Simulation summary

MgV2I6 (C2/m)
functional: r2SCAN+U+rVV10
NN V–I separation: 2.86 Å
NN Mg–I separation: 2.91 Å

K4AuO4 (I4/m)
functional: r2SCAN
CBM effective mass: 18.00 m_e